Computed values

According to rev-vdW-DF2, CH$_3$NH/Ru(10$\bar{1}$1) has a shortest N-Ru distance (adsorbate N, surface Ru) of 2.08 angstrom, a C-H bond length of the adsorbed species of 1.10 angstrom, a C-N bond length of the adsorbed species of 1.47 angstrom and a N-H bond length of the adsorbed species of 1.03 angstrom.